| Crystal | Symmetry | Case | Functional | Remark | Result |
|---|---|---|---|---|---|
| Hf2Sn3S10 | P-3m1 | - | rVV10 | - | wavenumber of the lowest-lying optical phonon at the Brillouin zone centre (negative if imaginary) 13.94 cm-1 |
| monoclinic ordered SnYCuAs<sub>1.5</sub>P<sub>0.5</sub> | Cm, monoclinic | - | DFT (PBEsol) | - | wavenumber of the lowest-lying optical phonon at the Brillouin zone centre (negative if imaginary) 62.25 cm-1 |
| trigonal ordered AlP<sub>0.875</sub>As<sub>0.125</sub> | P3m1, trigonal | - | r2SCAN meta-GGA | without LO-TO splitting | highest optical phonon frequency at Γ 487 cm-1 |
| CuHg2GaTe3S | Cm | - | vdW-DF3-opt1 | - | calculated VBM–CBM gap 0.0 eV |
| tetragonal Ga<sub>2</sub>Se<sub>2</sub>Te | I4<sub>1</sub>md, tetragonal | biaxial ε<sub>∥</sub> = +1.5%, (100) plane | r2SCAN meta-GGA | - | wavenumber of the lowest-lying optical phonon at the Brillouin zone centre (negative if imaginary) 42.78 cm-1; mean high-frequency relative permittivity 6.124; long-wavelength index of refraction (isotropic average) 2.475 |
| tetragonal LiCuIn<sub>2</sub>Te<sub>4</sub> (lithium copper indium telluride) | I-4, tetragonal | - | HISS | - | highest phonon frequency at q = 0 for the cell used in the calculation 339.6 cm-1; CuInTe<sub>2</sub>–LiInTe<sub>2</sub> mixing energy (I-42d endmembers as reference) 5.066 meV atom⁻¹ |
| monoclinic ordered Sc<sub>0.8</sub>Ga<sub>0.2</sub>N | C2/m, monoclinic | - | PET-OMat-S (machine-learned potential) | - | wavenumber of the lowest-lying optical phonon at the Brillouin zone centre (negative if imaginary) 102.0 cm-1 |
| cubic intermetallic RuRhGa<sub>2</sub> | Fm-3m, cubic | - | r2SCAN meta-GGA | - | theoretical density 10.61 g/cc; mean NN distance 2.594 angstrom; a-axis length 5.991 angstrom; mean Rh-site bond distance (CN = 8) 2.594 angstrom |
| orthorhombic intermetallic NiAu<sub>2</sub>CuSn<sub>2</sub> | Immm, orthorhombic | at 8 GPa | DFT (PBEsol) | - | wavenumber of the lowest-lying optical phonon at the Brillouin zone centre (negative if imaginary) 57.56 cm-1 |
| Ga3B2As4Sb | R3m | - | r2SCAN meta-GGA | without LO-TO splitting | highest optical phonon frequency at Γ 640 cm-1 |
| triclinic ordered PTeSe<sub>0.5</sub>S<sub>0.5</sub> | P-1, triclinic | - | r2SCAN meta-GGA | - | aggregate shear-wave velocity V<sub>S</sub> 1.338 km/s; θ<sub>D</sub>^el 143.1 K |
| rhombohedral ordered Mg<sub>0.25</sub>Hg<sub>0.5</sub>Zn<sub>0.25</sub>Se | R3m, rhombohedral | +1.6% strain applied along the [0001] axis | r2SCAN+SOC | - | strain energy 1.432 meV atom⁻¹; σ (uniaxial, tension positive) 1.083 GPa |
| monoclinic MgSiO<sub>3</sub> | C2/m, monoclinic | biaxial ε<sub>∥</sub> = +0.8%, (001) plane | r2SCAN meta-GGA | - | strain energy 1.066 meV atom⁻¹; mean in-plane stress σ<sub>∥</sub> (positive = tensile) 2.544 GPa |
| triclinic Li<sub>2</sub>Na<sub>2</sub>ZrS<sub>3</sub>Se | P1, triclinic | - | DFT (PBEsol) | doubtful: it relaxed to a cell whose proportions differ from the given one's by over 8% | effective mass of electrons 0.92 m_0 |
| rhombohedral YAgOS | R-3m, rhombohedral | at the lattice parameters of YAgOSe | r2SCAN meta-GGA | without LO-TO splitting | highest optical phonon frequency at Γ 474 cm-1 |
| ScMoC2 | P63/mmc | - | DFT (PBEsol) | - | E<sub>f</sub> -0.5 eV/atom |